MgCuSi [P4/nmm, no. 129]; r²SCAN; intensity reflection coefficient at 450 nm: 46 %; intensity reflection coefficient at 550 nm: 19 %; intensity reflection coefficient at 633 nm: 52 %; intensity reflection coefficient at 650 nm: 56 %
CoInGa2 [Cmcm]; r²SCAN; intensity reflection coefficient at 450 nm: 57 %; intensity reflection coefficient at 550 nm: 56 %; intensity reflection coefficient at 633 nm: 55 %; intensity reflection coefficient at 650 nm: 55 %